Computed values

| Compound | Space group | System | Theory | Remark | Result |
|---|---|---|---|---|---|
| Mg5BeNiO8 | Immm, #71 | - | PBEsol | doubtful | directional harmonic mean hole mass ⟨1/mh*⟩⁻¹ 3.247 m₀ |
| Ba2Mg17 | R-3m, #166 | - | mBEEF | - | D(E) averaged from about 0.4 eV below to about 0.4 eV above EF 0.483 states/eV per atom |
| ordered GaTe0.5Se0.125S0.375 | Pm, #6 | - | rVV10 | - | theoretical largest gap near EF 0.201 eV; theoretical energy of the lowest unoccupied state relative to the highest occupied state 0.201 eV |
| TiPd7Cu4 | P-3m1, #164 | (10-10)-oriented surface, 7.4 Å slab | HSE06 | doubtful: it includes the strain energy of another functional's geometry | γ_surf 1.52 J/m^2 |
| Sc2Pd2Ag | P4/mbm, #127 | neutral scandium vacancy, 30-atom supercell, elemental reference states | r²SCAN+SOC | doubtful: it includes the strain energy of another functional's geometry | ΔEf 2.47 eV |
| FePd5Au2 | I4/mmm, #139 | substitutional osmium on the iron site, 1 in every 4 substituted | r2SCAN | - | energy of substitution 2.04 eV |
| AgGaTe2 | I-42d, #122 | substitutional rhenium on the gallium site, 1 in every 8 substituted | PBEsol | - | theoretical energy of the lowest unoccupied state relative to the highest occupied state 0.041 eV |
| Rh8FeCo | Cmmm, #65 | - | r2SCAN | - | total magnetic moment per atom 0.65 Bohr magnetons per atom |
| SrMgSi | Pnma, #62 | (100)-oriented surface, 7.7 Å slab | TASK | - | theoretical minimum direct band gap 0.864 eV |
| CuS | F-43m, #216 | - | LDA | - | K0 103 GPa |
| BeO | F-43m, #216 | (110)-oriented surface, 13.4 Å slab | HISS | doubtful: it includes the strain energy of another functional's geometry | γ_surf 1.62 J/m^2 |
| Cu2CrSe4 | I-42m, #121 | two-dimensional structure, 3L | HISS | - | ionization potential (IP) 5.66 eV |